At the PBEsol level, a nanosheet of InGaTe2 (remark: doubtful) shows an electron affinity (EA) of 3.97 eV.
According to r2SCAN, a (001)-cut slab of nickel monosilicide (NiSi) (approximately 8 Å thick) has an electronic density of states near the Fermi level (within about 0.2 eV) of 0.505 states/eV per atom.